Computed values

RPBE predicts that TiNi2Zr (space group Fm-3m) (on the lattice of TiNi2Al) has a density of states within about 0.2 eV of the Fermi level of 1.185 states/eV per atom, a mean Fermi velocity of 3.404 10⁵ m/s and a largest spin moment on one atom of 0.000 μB.